Computed values

| Crystal | Space group | System | Theory | Remark | Result | measured |
|---|---|---|---|---|---|---|
| Lu4Zr2MnCo9Si2 | P-3m1 | - | r2SCAN meta-GGA | - | bulk modulus 132 GPa | - |
| BaMnSbSe4 | C2/m | - | r2SCAN meta-GGA | - | largest atomic moment 4.23 μB; magnetisation 0.00 T; lead of parallel spins over the best other order -18.8 meV per magnetic atom | - |
| BaIn2ZrSe6 | R-3m | - | r2SCAN meta-GGA | - | theoretical least direct gap 1.41 eV | - |
| ordered Sc0.4Ga0.6N | P3m1 | - | r2SCAN meta-GGA | - | volume 11.4 Å³/atom | - |
| Mg5B2 | Pmmm | - | r2SCAN meta-GGA | - | formation energy 0.00 eV/atom | - |
| CrS | P63/mmc | - | r2SCAN meta-GGA | - | largest atomic moment 3.40 μB; magnetisation 0.00 T; size of the spin polarisation at Fermi level 0.00 %; lead of parallel spins over the best other order -97 meV per magnetic atom | CrS (C2/c): ordered moment 3.4 μB (for Cr, 77 K) |
| Sc5AsP3 | Cm | - | HSE06 hybrid DFT | - | net magnetic moment 0.00 μB/atom | - |
| (10-11) Be5BO5N surface | P3m1 | - | r2SCAN meta-GGA | - | surface energy 2.09 J/m2 | - |
| Mg5SiP2 | C2 | - | r²SCAN+rVV10 | - | density 2.04 g/cm³; energy above competing phases 33 meV/atom; cohesive energy 3.17 eV/atom | - |
| NiIr2O5 | C2/m | - | r²SCAN+U | - | largest atomic moment 1.66 μB; magnetisation 0.00 T; lead of parallel spins over the best other order -16 meV per magnetic atom | - |
| V6IrSi | Pm-3 | - | r2SCAN meta-GGA | - | formation energy -0.52 eV/atom | - |
| ZnBeTe2 | P-4m2 | - | r²SCAN+rVV10 | - | net magnetic moment 0.00 μB/atom | - |
| Ta2Fe3Ga | R-3m | - | r2SCAN meta-GGA | - | volume 13.7 Å³/atom | - |
| Na3Os5Pb2 | P4/nmm | - | r2SCAN meta-GGA | - | volume 24.7 Å³/atom | - |
| Hf2Ag3B3 | P-3m1 | - | r2SCAN meta-GGA | - | volume 13.8 Å³/atom | - |
| CuMnTeO6 | Pna2_1 | - | r²SCAN+U | - | formation energy -1.26 eV/atom | - |
| Ti18TaFeC20 | I4/m | - | r2SCAN meta-GGA | - | volume 10.1 Å³/atom | - |
| Fe3MoO6 | Pna2_1 | - | r²SCAN+U | - | largest atomic moment 3.83 μB; magnetisation 0.00 T; lead of parallel spins over the best other order -255 meV per magnetic atom | - |
| CaCoCrVSe6 | P-1 | - | r2SCAN meta-GGA | the magnetic order is undecided | largest atomic moment 2.83 μB; magnetisation 0.25 T; size of the spin polarisation at Fermi level 90 % | - |
| Fe2F5 | P-1 | - | r²SCAN+U | - | bulk modulus 44 GPa | - |
| orthorhombic BeSiN2 | Pna21 | - | HSE06 hybrid DFT | - | net magnetic moment 0.00 μB/atom | - |
| Y2CuHfO6 | P2_1/c | - | r2SCAN meta-GGA | - | largest atomic moment 0.69 μB; magnetisation 0.00 T; lead of parallel spins over the best other order -2 meV per magnetic atom | - |
| Hf2Si | I4/mcm | - | r2SCAN meta-GGA | - | shear modulus 109 GPa; Young's modulus 263 GPa | - |
| YIrW3O12 | R-3 | start: HSE06 | GW (G₀W₀@HSE06) | - | theoretical band gap 4.79 eV | - |